Computed values

Within DFT (PBEsol), TaNb3BiAsP2 (Pmm2) (1 + 1 superlattice) is found to have a mean interatomic distance between bismuth and its 6 nearest neighbouring atoms of 2.804 angstrom.
TiVO4 (Pnc2) was studied in HSEsol, where its net magnetic moment μ equals 0.17 Bohr magnetons per atom.
Within DFT (PBE), TiTaMo2 (C2/m) is found to have a crystallographic density Dx of 10.61 g cm⁻³, a mean nearest-neighbour distance of 2.725 angstrom, a unit cell dimension a of 5.654 angstrom, a lattice constant b of 8.821 angstrom, a unit-cell parameter c of 2.830 angstrom and a lattice angle β of the conventional cell of 111.1 degrees.
Within SCAN, a nanosheet of tungsten ditelluride (two monolayers stacked with a 180° twist, tellurium above tungsten) is found to have an electron affinity (EA) of 3.64 eV.
Within DFT (PBE), Ru2GeSi (#4) is found to have a mean interatomic distance between ruthenium and its 13 nearest neighbouring atoms of 2.756 angstrom.
Within PBE+D3(BJ), Mo2S2TeSe (R3m) (2 + 2 superlattice) (remark: doubtful: the gap is so narrow that the bands may be inverted) is found to have an electron effective mass m* of 0.66 mₑ.
Within DFT (PBEsol), CoNiP2 (P-3m1) is found to have a mean density of states in a window of roughly ±0.4 eV centred on EF of 0.591 states/eV per atom.
Within DFT (PBEsol), ZrWN2 (zirconium tungsten nitride) (#187) (2:2 superlattice) is found to have a mean density of states in a window of roughly ±0.4 eV centred on EF of 0.354 states/eV per atom.
hcp hafnium (#194) was studied in r2SCAN+SOC, where its mean density of states in a window of roughly ±0.4 eV centred on EF equals 0.798 states/eV per atom.
A nanosheet of B2S2Te (bilayer, parallel stacking, S over S) was studied in DFT-LDA, where its mean density of states in a window of roughly ±0.2 eV centred on EF equals 0.313 states/eV per atom.
MgFeS2O8 (Amm2) (2 + 2 superlattice) was studied in DFT (PBE), where its cell volume per atom equals 11.7 Å^3/atom.
A nanosheet of zirconium ditelluride was studied in PBE+D3(BJ), where its ΔEf equals -0.73 eV atom⁻¹.